Compound  Case  Functional  Remark  Oxygen interstitial migration energy in the [-101] direction [eV]  Oxygen interstitial migration energy in the [1-21] direction [eV]
O diffusion along the coincidence interface of Ir(111) with O-terminated α-quartz SiO2(0001)  surface cell ratio 13:4, misorientation 13.9°, ε1 = -0.4% and ε2 = -0.4% in SiO2  DFT-PBEsol  the same calculation in r2SCAN missed its lab check; an idealized interface; metastable, as the host can rebuild around the defect; may depend on the cell's width  1.17  1.17